First-principles data

When Sc2PdPtGa4 (Amm2) is calculated with r²SCAN, the Ga 4s orbital occupancy per atom is 1.1, the occupied Ga 4s band centre relative to EF is -6.99 eV, the Ga 4p orbital occupancy per atom is 2.4 and the occupied Ga 4p band centre relative to EF is -3.34 eV. When Nb2CrMn3 (R-3m) is calculated with r²SCAN, the imaginary dielectric function ε2 (interband only) at 3 eV is 21 and the imaginary dielectric function ε2 (interband only) at 5 eV is 11. We ran r²SCAN on Ti5NbSb2 (P-4m2) and found that its net spin moment is 0.6 μB/atom. We ran r2SCAN+rVV10 on LaMg2Sb2 (P-3m1) and found that its rigidity modulus is 28.3 GPa, its Young's modulus is 72.4 GPa, its ν is 0.28, its mass density is 4.98 g/cm^3, its bulk modulus under hydrostatic loading is 54.5 GPa and its A^U is 0.61. When Ce5Ir4 (Pnma) is calculated with r²SCAN, the mean Bader charge on cerium atoms is 1.32 e and the mean Bader charge on iridium atoms is -1.65 e. When Sc5HfZn4 (P4/mmm) is calculated with r²SCAN (remark: metallic, and in good metals electrons carry most of the heat), the B/G is 1.57, the longitudinal speed of sound is 5.17 km/s, the transverse elastic wave velocity vt is 3.04 km/s, the average sound velocity is 3.37 km/s, the ΘD is 373 K and the minimum lattice thermal conductivity κ_min is 0.87 W/(m·K). We ran r²SCAN on Ba2CrO5 (I4mm) and found that its electron effective mass in the ab plane is 3.7 m_0 and its effective mass of electrons along the crystallographic c axis is 2.1 m_0. When Rb2TcBr2Cl4 (I4/mmm) is calculated with r2SCAN+rVV10, the Rb 4p orbital occupancy per atom is 6.0, the centroid of the occupied Rb 4p PDOS (E_VBM = 0) is -9.07 eV, the Tc 4d orbital occupancy per atom is 5.2, the centroid of the occupied Tc 4d PDOS (E_VBM = 0) is -2.68 eV, the Br 4p orbital occupancy per atom is 5.4 and the centroid of the occupied Br 4p PDOS (E_VBM = 0) is -1.46 eV. We ran r²SCAN on K2SbB3O8 (P21/c) and found that its mean K Bader volume is 19.4 Å³, its mean Sb Bader volume is 8.8 Å³, its mean B Bader volume is 1.5 Å³ and its mean O Bader volume is 15.3 Å³. We ran r²SCAN on Zr4BTe4 (C2/m) and found that its ρλ along the worst axis is 251 ×10⁻¹⁶ Ω m². When AgPbF4 (I4/mcm) is calculated with r2SCAN shifted to the HSE06 gap, the zero-frequency electronic refractive index is 1.89, the electronic dielectric constant is 3.56, the refractive index at 589 nm is 2.17, the Δn (long-wavelength limit) is 0.109, the double refraction for 589 nm light is 0.145 and the photon energy hν at the 1 per micron onset of direct absorption is 2.17 eV. We ran r²SCAN on LiAcPt2Sn2 (P-3m1) and found that its mean Li Bader volume is 3.6 Å³, its mean Ac Bader volume is 26.0 Å³, its mean Pt Bader volume is 29.8 Å³ and its mean Sn Bader volume is 22.9 Å³.